r2SCAN+U run on CuMn2O4 (No. 74) finished: magnetic moment = 1.00 μ_B/atom
r2SCAN+rVV10 run on InGaSeS (No. 160) finished: magnetic moment = 0.00 μ_B/atom